DFT results

* Ni2Ta9Se6 [P-62m]: r²SCAN mean interband ε2 from 800 to 2500 nm 26
* SmNiGe3 [Cmmm]: r²SCAN (remark: 4f levels left out) calculated band gap 0.00 eV
* RbCaMn2Cl8 [P-3]: r2SCAN+U+rVV10 energy of formation -1.79 eV per atom
* Tl3CrSb3S8 [R-3m]: r2SCAN+rVV10 states at Fermi level with spin-orbit coupling 0.34 per eV per atom